{"compound": "vitreous Y₂O₃", "system": "reaction Y-O + H2 → Y-H + H-O of one molecule with one Y-O bond, unreacted molecule adjacent to a 2.29 Å bond picked for a low-energy TS, target Y 6-fold coordinated by O, leaving O 3-fold by Y at 104° and 151° to the bond", "method": "r²SCAN+rVV10", "remark": "a learned potential made the glass", "q_Bader(attacked Y) [e]": 2.21, "Bader effective charge of the departing O atom [e]": -1.40, "Bader charge on the attacking H atom of the molecule [e]": -0.19, "net Bader charge on the transferring H [e]": 0.12}